Computed values

[PBEsol] Sc₃AgAu₂Al₃ in P31c (remark: doubtful): ΔH_mix relative to ScAuAl (P-62c) and ScAgAl (P-62c) = 2.856 meV/atom
[AM05] Sc₂AgAuAl₂ in P3 (remark: doubtful: it includes the strain energy of another functional's geometry): ΔH_mix relative to ScAuAl (P-62c) and ScAgAl (P-62c) = -0.303 meV/atom